Calculated properties

According to DFT-HSE06, a neutral Ag-on-Mg antisite in MgAg5Zn in P4/mmm (28-atom cell) has a N(E) within ~0.4 eV of E_F of 0.265 states/eV per atom.
According to DFT-r2SCAN, the (1 1 1) surface of Ni6BSn2 in Fm-3m, no. 225 (4.3 Å thick film) has a workfunction of 4.79 eV.
According to BEEF-vdW, the (1 0 0) surface of ZrAu2 in I4/mmm, no. 139 (3.5 Å thick film) (remark: doubtful: it includes the strain energy of another functional's geometry) has a surface energy of 1.51 J/m^2.
According to DFT-r2SCAN, RhPt5 in Cmmm, no. 65 has a N(E) within ~0.2 eV of E_F of 1.779 states/eV per atom.